We ran r2SCAN+rVV10 on a free-standing (101) film of 8 cation layers cut from polar orthorhombic (Pca21) HfO2 (polar axis c, with 3 × (O replaced by 2 F) on each face per 36 Å² cell) (remark: not checked against measurements; it may have no barrier to the lower form; only metastable; the k-mesh can miss a band edge) and found that its E$_{ea}$ relative to the bulk conduction-band edge (positively polarised face) is 3.97 eV and its electron affinity E$_{vac}$ − E$_{C}$ (bulk E$_{C}$, surface with negative bound polarization charge) is 5.56 eV.
When a free-standing (011) slab of polar orthorhombic (Pca21) Hf$_{0.5}$Zr$_{0.5}$O$_{2}$ with 6 cation layers (polar along c, Hf and Zr ordered in alternate layers, positive face carrying 1 extra OH⁻ and negative face 1 extra H⁺ per 37 Å²) is calculated with HSE06 on r2SCAN+rVV10 geometries (remark: not checked against measurements; sensitive to the arrangement of H; the k-mesh can miss a band edge), the E$_{ea}$ relative to the bulk conduction-band edge (positively polarised face) is 2.40 eV and the electron affinity E$_{vac}$ − E$_{C}$ (bulk E$_{C}$, surface with negative bound polarization charge) is 1.15 eV.